an interstitial H2 molecule in amorphous InGaZnO4 of low density (5.24 g/cm³), mean over sites beside voids | HSE06 + transition-state theory with r2SCAN prefactors (remark: a learned potential made the glass; not checked against measurements) | log10 of the lowest-barrier hop rate per second for H2 migration, charge 0, at 100 °C: -2.0 | log10 of the lowest-barrier hop rate per second for H2 migration, charge 0, at 250 °C: 1.9 | log10 of the lowest-barrier hop rate per second for H2 migration, charge 0, at 400 °C: 4.0